With DFT (PBEsol), we obtain for As substituting for Si (site 1 of 4) in Ge3Si [P3m1] (1 in 12) a ΔE_sub of 0.41 eV.
Calculations on a substitutional selenium impurity at the zinc site in monoclinic Ag2ZnSiO4 [Pc] (1 out of 4) with HSE06 hybrid DFT (remark: doubtful: it includes the strain energy of another functional's geometry) yield a ΔE_sub of 4.27 eV.
Calculations on a substitutional lead impurity at the gallium site in orthorhombic ZrAuGa [Pnma] (1 out of 8) with BEEF-vdW (remark: doubtful: it includes the strain energy of another functional's geometry) yield a ΔE_sub of 1.71 eV.
Calculations on a substitutional nitrogen impurity at the sulfur site in vysotskite (palladium(II) sulfide) (1 out of 16) with MACE-MPA-0 (machine-learned potential) yield a ΔE_sub of 3.32 eV.